Calculated properties

compound	system	method	remark	result
amorphous Zr2Al2O7	reaction Zr-O + HBr → Zr-Br + H-O of one molecule with one Zr-O bond, at one 2.17 Å bond picked for a low transition state and for a low product, with the attacked Zr bonded to 7 O, and the leaving O to 1 Al and 2 Zr at angles of 99° and 138° to the bond	rev-vdW-DF2 on r²SCAN+rVV10 geometries	the same calculation in r2SCAN+rVV10 missed its lab check on reaction energies; a learned potential made the glass; other bonds change too; the search is unsure in glasses with a metal; the molecule falls apart with no barrier; the attacked bond doesn't fully break	ΔrE relative to the infinitely separated molecule and glass, negative if exoergic 0.25 eV
O vacancy in the interfacial region of orthorhombic Hf₀.₅Zr₀.₅O₂(100) on amorphous Al₂O₃	distance to interface 1 = 2.3 Å, in a-Al₂O₃, Al coordination number 3	HISS	one site in one model; a metastable level in HSE06; the same calculation in HSE06 missed its lab check	E(+1/0) − Ev, orthorhombic Hf₀.₅Zr₀.₅O₂ 4.33 eV
bare monoclinic ZrO2(-111)	band of the rock of CH3 bonded to N (the highest in wavenumber of 3 such; one mode per cell) at the reacting site after the step SiMe3(NMe2) → SiMe3* + NMe2*, 1.3 nm² cell	r²SCAN+rVV10	the product may have lower forms	proportion of the band due to the named motion 78 %
cluster of 5 Nb atoms on Al(111)	best structure from the search, no reaction with the substrate	PBEsol	the same calculation in r2SCAN+rVV10 missed its lab check; rests on an intact structure that is metastable against reacting with the surface	binding energy per atom relative to isolated adatoms (positive = bound) 1.65 eV; detachment energy of one atom to an isolated adatom 1.93 eV; energy per atom relative to the bulk metal 1.53 eV; splitting energy into 3-atom + 2-atom adsorbed clusters 1.24 eV
amorphous Ga2O3	Ga atom (bonded to 4 O; 2.89 Å from the defect) at interstitial H (charge -1; as H on metal; nearest metals Ga at 1.6 Å, Ga at 2.0 Å, Ga at 2.7 Å, Ga at 2.9 Å and Ga at 2.9 Å)	r2SCAN	not checked against measurements; a learned potential made the glass; usually not the lowest form at this charge; without the cell's charged background, about 0.2 eV higher per unit of positive charge; with the core hole its sign may differ	initial-state Ga 1s binding energy relative to the average for gallium in the defect-free film 0.02 eV; initial-state Ga 1s core-level binding energy shift relative to the same atom in the defect-free structure -0.06 eV
an intermediate of the gas-phase ligand exchange Cu(dmap)2 + AlH(CH3)2 → CuH(dmap) + Al(dmap)(CH3)2	doublet, with both the old and the new bonds; dmap: 1-dimethylamino-2-propoxide	ωB97X-D3(BJ)	-	Al–O distance (bond formed in the reaction) 1.83 Å; Mayer bond order of the new Al–O bond made by the reaction 0.65
galena (PbS)	In on the Pb site, at the chemical-potential limit giving the lowest formation energy, Δμ(In) = -0.08 eV, Δμ(Pb) = 0 eV (elemental references)	r²SCAN+rVV10 with HSE06 band edges	not checked against measurements	formation energy at the VBM for charge state +1 -0.23 eV; formation energy at the VBM for charge state -1 1.23 eV; ΔHf (EF = E_VBM + Eg/2) 0.17 eV
GaN(10-10), with one NH2 on each top Ga and one H on each top N	band of the antisymmetric Si-C stretch of CH3 bonded to Si (mixed with the rock of CH3 bonded to Si; 2 modes per cell) at the reacting site after the step N-H* + SiMe3(NMe2) → N-SiMe3* + HNMe2, 1.0 nm² cell	rev-vdW-DF2	not checked against measurements; the product may have lower forms	out-of-plane IR intensity per cell 1.9 km/mol
α-Al₂O₃(1-102) after hydroxylation, with 4.1 OH/nm² in terminal and 4.1 OH/nm² in bridging positions	Cl atom (bonded to Al of the surface; accepting 2 H bonds from O) of reacted SiCl4 (split into Cl3Si (on O) and Cl (on Al)), adsorbed at an areal density of 0.82/nm²	r²SCAN+rVV10	other products may be lower	r(Cl_ads–Al_surf) 2.34 Å; shortest HB length rHB (H to acceptor, accepted from O–H) 1.73 Å; height above the topmost non-hydrogen atom of the adsorbate-free surface 0.6 Å
gas-phase abstraction Nb((CH3)3CN)(N(CH3)2)3 + OH → Nb(CH3C(CH2)(CH3)N)(N(CH3)2)3 + H2O	-	ωB97X-D3(BJ)	-	d(C-H) for the reacting bond of reactant 1 1.10 Å; MBO of the reacting C–H bond in reactant 1 0.96; q_Hirshfeld(Nb) in the first reactant 0.78 e; first-reactant Hirshfeld net charge on the reacting C -0.12 e
amorphous In-Ga-Zn oxide (In:Ga:Zn = 3:1:2)	Zn atom (bonded to 4 O; 2.45 Å from the defect) at interstitial H (charge +1; as a hydroxyl; nearest metals Zn at 2.4 Å, Zn at 2.5 Å, Zn at 2.7 Å, Zn at 2.8 Å and Ga at 3.1 Å)	HSE06 on r²SCAN geometries	such values missed their lab check; a learned potential made the glass	C_Q (e²qQ/h) of ⁶⁷Zn 23.9 MHz
substitutional In on the Si site near the a-SiO₂/a-InGaZnO₄ interface, model 2	1.6 Å into the amorphous SiO2 from interface 1, at a site bonded to 4 O, Fermi level at the VBM of amorphous InGaZnO4, against tetragonal In and Si	HISS	one site in one model; a hybrid's energy for a metal is a doubtful reference; not checked against measurements	ΔHf (q = -1) 8.76 eV